DFT results

| formula | space group | system | functional | softest optical mode frequency at q = 0 (negative if unstable) [cm⁻¹] |
|---|---|---|---|---|
| Mg₅In₃ | P3m1, trigonal | - | PET-OMat-S (machine-learned potential) | 18.23 |
| TlBiS₂ | R3̄m, rhombohedral | - | LDA | 52.30 |
| Si₂GeP₄ | P2₁/m, monoclinic | - | MACE-MPA-0 (machine-learned potential) | -104.1 |
| InGaTe₂ | I222, orthorhombic | -3% biaxial strain in the (001) plane | PET-MAD-S 1.6 (machine-learned potential) | -44.61 |
| VFe2Al | Fm-3m | +2% biaxial strain in the (110) plane | SevenNet-l3i5 (machine-learned potential) | 194.0 |
| Hf₃Ge₃N₈ | R3, rhombohedral | - | PET-OMat-S (machine-learned potential) | 66.26 |
| FeCoPd | Imm2, orthorhombic | - | PET-OMat-S (machine-learned potential) | 163.7 |
| NbAl | Cmmm, orthorhombic | - | GGA-PBEsol | 171.1 |